Q: What does PET-OMat-S (machine-learned potential) give for TaTi5(10-10) (P-62m, No. 189) (17.4 Å film)?
A: The surface energy per unit area is 1.78 J m-2.